## strontium aluminum sulfide SrAl$_2$S$_4$ in Cccm, #66
PBEsol, at the ground state's structure results
estimated energy of the trivalent cerium 5d state below the bottom of the conduction band: 1.84 eV

## YSBr in Pmmn, #59
PBEsol ΔSCF estimate results
estimated energy of the trivalent cerium 5d state below the bottom of the conduction band: 0.44 eV